RPBE predicts that Na2MgSn (0001) (P63/mmc, #194) has a DFT-RPBE adsorption energy Ead of molecularly adsorbed N2 of -0.07 eV.

r2SCAN+rVV10 gives La4Sb2O (001) (I4/mmm, #139) an E_vac − EF of 2.11 eV.

r2SCAN meta-GGA gives Y7Ag3 (P63mc, #186) a volume per atom of 28.8 Å^3/atom.

r2SCAN meta-GGA predicts that Sc3ZrN4 (201) (Cmmm, #65) has a γ_surf of 1.44 J m⁻².